Computed values

formula & space group & case & method & remark & shortest Cr–Cr distance [Å] & minimum Cr–Mo nearest-neighbor distance [Å] & shortest Mo–Mo distance [Å] \\
\hline
molybdenum & Im-3m & Cr randomly substituted for Mo, c = 25.0/100 per lattice site, FM starting guess & PBEsol & from only two cells & 2.49 & 2.53 & 2.57 \\